First-principles data

Crystal, Space group, Theory, Remark, net spin moment [μ_B/atom]
hafnium palladium phosphide (Hf2Pd3P3), "Pnma, orthorhombic", PBEsol, -, 0.00
zincblende magnesium sulfide, -, r2SCAN, -, 0.00
RePd3 intermetallic, "C2/m, monoclinic", r²SCAN+rVV10, -, 0.00
strontium chromium nitride (Sr5Cr2N7), "P-1, triclinic", r2SCAN, -, 0.00
zirconium gallium carbide (Zr4GaC2), "P63/mmc, hexagonal", r2SCAN, -, 0.00
calcium lanthanum telluride (Ca4LaTe5), "I4/mmm, tetragonal", r2SCAN, -, 0.00
Sc5AsTe5, "C2/m, monoclinic", r2SCAN, -, 0.00
La7Ir5 intermetallic, "C2/m, monoclinic", optB86b-vdW, -, 0.00
Hf6ON, "R-3, rhombohedral", r²SCAN+rVV10, -, 0.00
ZnInON, "Pca21, orthorhombic", r2SCAN, -, 0.00
molybdenum aluminum carbide (Mo3Al2C), "P4132, cubic", r2SCAN, -, 0.00
Zr2GeN, "P63/mmc, hexagonal", r2SCAN, -, 0.00
ScPt5Al2 intermetallic, "I4/mmm, tetragonal", r2SCAN, -, 0.00
cobalt germanide (Co8Ge), "I4/mmm, tetragonal", r2SCAN, -, 1.58
zirconium aluminum carbide (Zr3AlC), "Cmcm, orthorhombic", r2SCAN, -, 0.00
Fe7Pt6 intermetallic, "R-3m, rhombohedral", r2SCAN, -, 1.71
copper aluminum tin sulfide (CuAlSnS4), "P4122, tetragonal", r²SCAN+rVV10, -, 0.00
CaCu4P3, P4/mmm, r2SCAN, -, 0.00
β-bismuth(III) oxide, -, HSE06, -, 0.00
Bi12SiO20, I23, HSE06, -, 0.00
CaHf(BO3)2, "R-3, rhombohedral", HSE06, -, 0.00
Hg2CdSe3, Imm2, HSE06, -, 0.00
orthorhombic perovskite sodium antimonate, -, r2SCAN, -, 0.00
Sm3Mg2In intermetallic, "P-3m1, trigonal", r2SCAN, 4f moments left out, 0.00
triclinic copper tungstate, -, r2SCAN, -, 0.00
YZrGa3 intermetallic, "Immm, orthorhombic", r2SCAN, the magnetic order is undecided, 0.04
Li2HgSiTe4, I-42m, r2SCAN, -, 0.00
lanthanum nickel phosphide (LaNiP), "P63/mmc, hexagonal", r2SCAN, -, 0.00
Ag2HgSiTeSe3, "Cm, monoclinic", r²SCAN+rVV10, -, 0.00
Pa2Os intermetallic, "I4/mcm, tetragonal", r²SCAN+rVV10, -, 0.00
rock-salt zirconium nitride, "Fm-3m, cubic", vdW-DF-cx, -, 0.00
strontium cobalt nitride (Sr3CoN3), "P63/m, hexagonal", r2SCAN, the magnetic order is undecided, 0.00